First-principles data

Q: What does r²SCAN+rVV10 give for the reaction O-[C6H12BO2]* + Hf(NMe2)4 → O-Hf(NMe2)3* + [C6H12BO2]NMe2 (Hf(NMe2)4 = tetrakis(dimethylamido)hafnium) at a full inhibitor layer of pinacolborane (bound by HBpin + H* → BC6H12O2* + H2; 3.3 per nm²), less one molecule per cell, on amorphous HfO<sub>2</sub> surface with an OH density of 6.7 nm⁻² (A = 1.19 nm² per cell) (remark: not checked against measurements; one patch of a glass that a learned potential made)?
A: The ΔE, separated reactants → adsorbed products is -0.11 eV and the energy of the separated products relative to the separated reactants is -0.14 eV.